Simulation summary

| Formula | Symmetry | Case | Theory | Result |
|---|---|---|---|---|
| AgTeO3 | P21/m | - | r2SCANh | electronic contribution to the dielectric constant 4.60; lowest zone-centre optical mode frequency 20 cm-1; frequency of the highest optical mode at the Γ point (LO–TO splitting included) 794 cm-1 |
| neodymium boride NdB | Cmcm | - | r²SCAN | superconducting gap variation over the Fermi surface (r2SCAN) 97 %; ξ_clean (r²SCAN) 441 nm; clean-limit London penetration depth (r2SCAN) 49 nm; λ_ep⟨(ħω)²⟩ with the r²SCAN functional 452 meV²; logarithmic average phonon frequency ω_log in r2SCAN 15.5 meV |
| intermetallic NbCuGa | Amm2 | - | r²SCAN | enthalpy of formation -0.27 eV/atom |
| intermetallic SrIn | Fdd2 | - | r²SCAN | atomic volume 34.4 Å^3/atom |
| Ag3SnP7 | P21/m | - | r²SCAN | r2SCAN electronic dielectric constant 14.29 |
| zirconium nitride Zr4N3 | C2/m | - | r²SCAN | atomic volume 13.9 Å^3/atom |
| intermetallic La5Sn2Bi2 | Cmce | wavelength: 633, thickness: 10 | PBEsol, from the optical spectrum | intraband plasma frequency 1.65 eV |
| rock-salt YO | - | - | r²SCAN | atomic volume 13.8 Å^3/atom |